We ran r2SCAN+rVV10 on Ta₂RhS₆ (C2/m) and found that its colour CIELAB (L*) is 64, its colour CIELAB (a*) is -1, its colour CIELAB (b*) is 1 and its colour CIELAB (C*) is 1.
When Cs₂KAt₃ (P-3m1) is calculated with r2SCAN+rVV10, the energy above hull is 33 meV/atom, the density is 4.69 g/cm³ and the formation energy with spin-orbit coupling is -1.429 eV/atom.
We ran r2SCAN+rVV10 on C6H8N4S (C2/c) and found that its mean Bader charge (C) is 0.39 e, its mean Bader charge (H) is 0.26 e, its mean Bader charge (N) is -1.08 e and its mean Bader charge (S) is -0.11 e.
When Ag₆Zn₅ (C2/m) is calculated with r²SCAN, the plasma frequency is 6.95 eV, the rms Fermi velocity is 10.9 ×10⁵ m/s, the resistivity times mean free path is 11.6 ×10⁻¹⁶ Ω m², the lowest plasma frequency is 5.87 eV, the highest plasma frequency is 7.45 eV and the resistivity times mean free path along best axis is 10.3 ×10⁻¹⁶ Ω m².
When ScAg₂Ga (F-43m) is calculated with r²SCAN, the permittivity at 633 nm (ε1) is -2.3 and the permittivity at 633 nm (ε2) is 12.
We ran r2SCAN+U+rVV10 on MoBr2Cl3 (P-1) and found that its nearest neighbours (Mo–Cl) is 2.27 Å and its nearest neighbours (Mo–Br) is 2.42 Å.
When BaAl2Se2S2 (Cccm) is calculated with r2SCAN+rVV10, the electron mass (along a) is 0.48 m_e, the electron mass (along b) is 0.53 m_e and the electron mass (along c) is 1.4 m_e.
We ran HSE06 on YOAt (P4/nmm) and found that its calculated band gap is 3.61 eV.
When D022 VNi₃ is calculated with r²SCAN, the reflectance (450 nm) is 73 %, the reflectance (550 nm) is 72 %, the reflectance (633 nm) is 68 % and the reflectance (650 nm) is 68 %.
When Cs3Bi (Fm-3m) is calculated with r2SCAN shifted to the HSE06 gap+SOC, the refractive index at long wavelengths is 2.91, the electronic permittivity is 8.49, the refractive index at 589 nm is 3.50, the onset of direct absorption at 1 per μm is 1.05 eV, the calculated onset above band gap is 0.46 eV and the onset of direct absorption at 10 per μm is 1.49 eV.
We ran r²SCAN on Zr₃Sn₂ (P4/mbm) and found that its permittivity at 633 nm (ε1) is 3.3 and its permittivity at 633 nm (ε2) is 19.
When RbMgInAs₂ (C2/m) is calculated with r2SCAN+rVV10, the volume is 30.4 Å³ per atom.
When YPSe4 (P-1) is calculated with r2SCAN+rVV10, the elastic constant (C44) is 6.0 GPa, the elastic constant (C55) is 12.3 GPa, the elastic constant (C66) is 12.8 GPa, the elastic constant (C14) is 3.4 GPa, the elastic constant (C15) is -5.6 GPa and the elastic constant (C16) is -11.5 GPa.
When V₃Cr₃Ge₂ (R32) is calculated with r²SCAN, the nearest neighbours (V–Cr) is 2.32 Å and the nearest neighbours (Cr–Ge) is 2.59 Å.
When Ti6O11(OH)2 (C2/m) is calculated with r²SCAN, the electron density of states mass is 12 m_e, the effective density of conduction states at 300 K is 1.1e+21 per cm³, the distance to the next conduction band is 0.05 eV, the hole mass is 13 m_e, the hole density of states mass is 17 m_e and the effective density of valence states at 300 K is 1.8e+21 per cm³.
We ran r²SCAN on Fe₃Co₅ (I4mm) and found that its permittivity at 633 nm (ε1) is -3.6 and its permittivity at 633 nm (ε2) is 18.
When Ag6MoBr12 (R-3) is calculated with r2SCAN+rVV10, the site moments (Ag) is -0.07 μB and the site moments (Mo) is 0.88 μB.
We ran r²SCAN on La₃CoZn (C2/m) and found that its colour CIELAB (L*) is 82, its colour CIELAB (a*) is -2, its colour CIELAB (b*) is 1 and its colour CIELAB (C*) is 2.
We ran r²SCAN on CaRuGa₂ (Cmcm) and found that its nearest neighbours (Ru–Ga) is 2.53 Å and its nearest neighbours (Ca–Ru) is 2.98 Å.
We ran r²SCAN on La₄CuAl₃O₁₂ (Im-3m) and found that its nearest neighbours (Al–O) is 1.86 Å, its nearest neighbours (Cu–O) is 1.94 Å and its nearest neighbours (La–O) is 2.69 Å.
We ran r2SCAN+rVV10 on AgH₂I₃ (P-1) and found that its volume is 28.7 Å³ per atom.
We ran r²SCAN on In₂ZrF₁₁ (Ibam) and found that its hole mass (along c) is 9.4 m_e, its hole mass (along a) is 10 m_e and its hole mass (along b) is 20 m_e.
When γ′-Fe₃NiN is calculated with r²SCAN, the unscreened plasma energy of free electrons is 3.68 eV, the lowest plasmon is 12.93 eV, the sunlight absorbed by an opaque piece is 47 %, the daylight through a 10 nm film is 26 % and the mean interband ε2 from 800 to 2500 nm is 29.
When Pt₇Ge (Fm-3m) is calculated with r²SCAN, the shear modulus is 45.7 GPa, the Young's modulus is 129 GPa, the Poisson ratio is 0.41, the density is 19.5 g/cm³, the hydrostatic bulk modulus is 250 GPa and the universal anisotropy index is 0.03.